Calculated properties

At the DFT (PBEsol) level, rhombohedral Hf2Mo3Pt intermetallic in R-3m, #166 shows an atomic volume of 17 Å³ per atom.

According to rVV10, Sr2AsPS6 in R3 has a crystal density of 3.047 g/cm^3, an average nearest-neighbour interatomic distance of 2.303 angstrom, a lattice parameter a of 6.766 angstrom, a unit-cell parameter c of 19.52 angstrom and a mean Sr-site bond distance (CN = 6) of 3.104 angstrom.

At the r2SCAN meta-GGA level, hexagonal sodium vanadium chloride NaVCl3 in P63/mmc, #194 (remark: not the ground state; without LO-TO splitting) shows a highest optical phonon frequency at Γ of 350 cm^-1.

At the PET-OMat-S (machine-learned potential) level, tetragonal TiIrCu2 intermetallic in P4/mmm, #123 shows a lowest zone-center optical phonon frequency (negative if imaginary) of 120.7 cm^-1.